First-principles data

DFT-HSE06 gives V_O near the a-Al₂O₃/a-InGa₃Zn₂O₈ interface (z = 3.0 Å into a-Al₂O₃ (z = 0 at interface 1), bonding neighbors: 3 Al, EF = 0 at the a-InGa₃Zn₂O₈ VBM, O₂ molecules as chemical potential reference) (remark: one site in one model; a nearby site is lower; a lower state of another sort isn't counted; a lower structure may be missing; not checked against measurements) a formation energy (charge +2) of -0.03 eV.

optB88-vdW//rev-vdW-DF2 predicts that the elementary step CH₂CH* + O* → C₂H₂* + OH* on Ru(0001) (remark: the same calculation in rev-vdW-DF2 missed its lab check) has an activation barrier from the separately adsorbed reactants of 1.39 eV.

DFT-r2SCAN gives a Zn atom (bonded to 5 O; to 4 O without the defect; 3.04 Å from the defect) at interstitial H (charge -1; as a hydroxyl; nearest metals Ga at 2.5 Å, Ga at 2.6 Å, Zn at 2.7 Å, Zn at 2.7 Å and Zn at 3.0 Å) in amorphous mixed oxide of indium, gallium and zinc in the atomic proportions 2:1:2 (remark: not checked against measurements; a learned potential made the glass; it may ionize in a larger cell; metals trap two of the electrons, and in HSE06 such forms are almost never as stable as charge +1; includes a lasting rearrangement of the glass; without the cell's charged background, about 0.2 eV higher per unit of positive charge; with the core hole its sign may differ) an initial-state Zn 1s binding-energy shift (relative to its element's mean in the defect-free film) of -0.31 eV and an initial-state Zn 1s binding-energy shift (relative to the same atom without the defect) of -0.32 eV.

r2SCAN+rVV10//rev-vdW-DF2 predicts that Rh(CH₂CHCHCH)_ads → Rh_ads + CH₂CHCHCH_ads on rhodium (111) (remark: this method puts whole depositions too far uphill; the slab's lower magnetic state isn't used) has a reaction energy (each species adsorbed separately) of 0.28 eV.